Computed values

## InAl₂Sb₂As (P3m1)
PET-OMat-S (machine-learned potential) results
bulk modulus: 48 GPa

## Li₂HfMoO₆ (R3)
PET-OMat-S (machine-learned potential) results
bulk modulus: 113 GPa